Relaxed structures from a DFT study of a free-standing 0.48 nm thick (110) film of HfN (Fm-3m); 3 atomic layers

They can include metastable forms, forms that only their symmetry keeps from distorting, and reference structures, such as a clean host or a free molecule. Many lattices were held, and may come from another functional.

A film (3 Hf and 3 N atoms), relaxed in PBEsol:
6
Lattice="3.1866 0 0 0 4.5065 0 0 0 18.2" pbc="T T F"
Hf 0 0 7.603
N 0 2.253 7.58
N 1.593 0 9.1
Hf 1.593 2.253 9.1
Hf 0 0 10.597
N 0 2.253 10.62

A film (3 Hf and 3 N atoms), relaxed in r2SCAN:
6
Lattice="3.1866 0 0 0 4.5065 0 0 0 18.2" pbc="T T F"
Hf 0 0 7.567
N 0 2.253 7.588
N 1.593 0 9.1
Hf 1.593 2.253 9.1
Hf 0 0 10.633
N 0 2.253 10.612

A film (3 Hf and 3 N atoms, net moment 1.5 μB), relaxed in r2SCAN:
6
Lattice="3.1866 0 0 0 4.5065 0 0 0 18.2" pbc="T T F"
Hf 0 0 7.535
N 0 2.253 7.613
N 1.593 0 9.1
Hf 1.593 2.253 9.1
N 0 2.253 10.587
Hf 0 0 10.665
